DFT results

Fe₃Se₄ (111) surface (Fd3̄m, No. 227) by r2SCAN meta-GGA -> surface energy 0.20 J/m2